DFT results

Q: What does r²SCAN give for rhombohedral Li₆LaAs₃ (R-3m, #166)?
A: The theoretical band gap is 0.81 eV.

Task: estimate the r2SCAN+U result for trigonal TiO₂ (P-31m, #162) (ISPIN = 1).
Answer: energy of formation -3.21 eV/atom
Experiment gives TiO2 (phase not stated) a formation enthalpy of -918 kJ/mol (298 K).